First-principles data

Task: estimate the BLYP result for Ni (uniaxial [111] strain of +1.5%, laterally clamped).
Answer: magnetic moment 0.59 μB/atom
Measurements on unstrained Ni (Fm-3m) find a saturation moment per atom of 0.6 μB (bulk value).

Task: estimate the Hartree-Fock result for C16H28CuN2O2 (C2/c).
Answer: magnetic moment 0.02 μB/atom

Q: What does DFT-LDA give for TaTiCo4Al2 (P4/mmm)?
A: The magnetic moment is 0.23 μB/atom.

Task: estimate the r2SCAN meta-GGA result for Rh3Co (P63/mmc).
Answer: magnetic moment 0.95 μB/atom

Q: What does HSE06 hybrid DFT give for Sr2HfMoO6 (Fm-3m) (cell parameters taken from Ba2HfMoO6)?
A: The magnetic moment is 0.20 μB/atom.

Task: estimate the r2SCAN meta-GGA result for Sr2RuFeSe6 (C2/m) (remark: not the ground state).
Answer: magnetic moment 0.40 μB/atom

Task: estimate the GGA-PBEsol result for MnRhNiAl (Pmmm).
Answer: magnetic moment 1.10 μB/atom

Q: What does rev-vdW-DF2 give for CrTe5 (Cmcm)?
A: The magnetic moment is 0.34 μB/atom.